Simulation summary

LDA predicts that Hf4IrZn3 (space group Pmmm) (remark: doubtful: it includes the strain energy of another functional's geometry) has an E_form of -0.41 eV/atom.

r²SCAN+rVV10 gives gamma-germanium(II) telluride (space group No. 62) (pressure: 4 GPa) a near-Fermi-level density of states (DOS, window half-width ≈ 0.4 eV) of 0.161 states/eV per atom.

HSE06 predicts that Ir3Te2 (space group R32) has a theoretical bandgap of 0.00 eV.

HSE06 predicts that BaCdO₂ (space group No. 123) has a lowest zone-centre optic mode frequency (negative when imaginary) of -197.8 cm-1.